Computed values

formula	symmetry	case	theory	remark	result	measured
Y₂Si₃O₃N₄	P4̄2₁m, tetragonal	(201) surface	DFT-r2SCAN	-	surface energy 1.80 J/m²	-
intermetallic Ti₃Al₇	C2/m, monoclinic	-	a learned potential, on slabs that it relaxed and DFT didn't	-	mean surface energy of the equilibrium shape, from slabs that a learned potential relaxed and DFT didn't 1.68 J/m²; share of the equilibrium shape on its main form of face, from slabs that a learned potential relaxed and DFT didn't 40 %; flatness of the equilibrium shape, from slabs that a learned potential relaxed and DFT didn't 1.01; elongation of the equilibrium shape, from slabs that a learned potential relaxed and DFT didn't 1.05; sphericity of the equilibrium shape, from slabs that a learned potential relaxed and DFT didn't 0.91	-
Sc4SbS2	Cmcm	-	DFT-r2SCAN	-	calculated band gap 0.00 eV	-
BiCrSb₁₄Te₂₄	Cm, monoclinic	gap: HSE06, wavelength: 589, thickness: 500	r²SCAN+rVV10	-	calculated Kane energy of the transition across the least direct gap 0.11 eV	-
DyCoGa	Pnma	-	DFT-r2SCAN	4f levels left out	calculated band gap 0.00 eV	-
Sr₄Hf₃GeO₁₂	P1̄, triclinic	-	DFT-r2SCAN	-	formation energy -3.35 eV per atom	-
cadmium beryllium selenide (Cd₃BeSe₄)	P4̄3m, cubic	-	G0W0 from r²SCAN (with r²SCAN's spin-orbit coupling added)	-	calculated least direct gap by G0W0 with spin-orbit coupling 2.26 eV; calculated excess of the least direct gap over the band gap by G0W0 with spin-orbit coupling 0.00 eV	-
barium hafnium nitride (BaHf₄N₆)	P2₁/m, monoclinic	-	DFT-r2SCAN	-	formation energy -1.82 eV per atom	-
RbGaO2	Pbca	-	DFT-r2SCAN	-	volume 16.2 Å³ per atom	-
lithium barium sulfide (Li₂BaS₂)	I4/mmm, tetragonal	-	r²SCAN+rVV10	-	volume 20.0 Å³ per atom	-
intermetallic Zr₆Pd₇Al₁₆	Fm3̄m, cubic	(211) surface	DFT-r2SCAN	-	surface energy 1.85 J/m²	-
B3 beryllium selenide	-	-	r²SCAN+rVV10	-	calculated band gap 3.06 eV	band gap 4.0 eV
Sr3CaHf4O12	Pm	-	DFT-r2SCAN	-	shear modulus 97 GPa; Young's modulus 243 GPa	-
TlCu4Se3	P4/mmm	-	DFT-r2SCAN	-	volume 19.4 Å³ per atom	-
CaV3O8	C2/m	(10-1) surface	r²SCAN+U	perhaps lowered by a distortion	surface energy 0.53 J/m²	-
tantalum niobium oxide (TaNbO₄)	I4₁, tetragonal	-	DFT-r2SCAN	-	formation energy -2.84 eV per atom	-
Ca₄Al₂Si₂O₁₁	C2, monoclinic	-	DFT-HSE06	-	calculated band gap 6.58 eV	-
ScCoC2	P4/nmm	(001) surface	DFT-r2SCAN	on (001), with the saddle 0.01 eV below the gas	barrier to splitting gaseous NH3 in r2SCAN 0.00 eV	-
La₂C₂Se	C2/c, monoclinic	(311̄) surface	DFT-r2SCAN	-	surface energy 0.61 J/m²	-
europium zinc antimonide (Eu₁₁Zn₆Sb₁₂)	C2/m, monoclinic	(201̄) surface	r²SCAN+rVV10	-	work function 3.71 eV	-
BaAuO2	C2/m	-	r²SCAN, averaged at 300 K, over all directions	-	mean hole mass 1.27 mₑ	-
lanthanum holmium silicide (LaHo₂Si₄)	Immm, orthorhombic	-	DFT-r2SCAN	-	shear modulus 65 GPa; Young's modulus 158 GPa	-
BiCd₂SbO₆	R3, rhombohedral	-	DFT-r2SCAN	-	shear modulus 52 GPa; Young's modulus 140 GPa	-
gallium aluminum phosphide (GaAl₃P₄)	P4̄3m, cubic	iron replacing aluminum (Fe(Al))	r²SCAN, against HSE06's band edges	-	defect's acceptor level, above the valence-band top 1.36 eV; defect's deepest level, from the nearer band edge 0.95 eV; peak of the defect's emission 1.26 eV; defect's classical barrier to capture 3.99 eV	-